[scalar-relativistic PBE0] single gas-phase pair of neutral Rb and Re atoms, lowest state found, referenced to the free atoms (remark: not checked against measurements): interaction energy (0.35 Å apart) = 9413.9 eV, interaction energy (0.4 Å apart) = 6462.9 eV, interaction energy (0.45 Å apart) = 4558.1 eV, interaction energy (0.5 Å apart) = 3244.8 eV, interaction energy (0.6 Å apart) = 1702.6 eV, interaction energy (0.7 Å apart) = 968.0 eV